Calculated properties

hydroxylated α-cristobalite SiO2(101) (single silanols, 4.9 OH/nm²), band of the O-H stretch of weakly hydrogen-bonded OH bonded to Si (the 3rd highest in wavenumber of 3 such; one mode per cell) at the reacting site after the step Zr-O-H* + HfCl4 → Zr-O-HfCl3* + HCl (earlier: ZrCl4 binds at O-H and loses Cl as HCl, then H2O replaces the grafted group's Cl with OH, releasing HCl (three times)), 1.6 nm² cell
functional: r2SCAN+rVV10
remark: such values missed their lab check in r2SCAN+rVV10; the product may have lower forms; rough for a hydrogen-bonded group
anharmonic wavenumber estimated from a Morse potential: 3427 cm-1